PBEsol predicts that CCu3Te (space group Amm2) has a calculated band gap of 0.00 eV.
HSE06@PBE gives Ga3PAs2 (space group P3m1) (P3m1 order with 33% unlike pairs) a calculated band gap of 1.24 eV.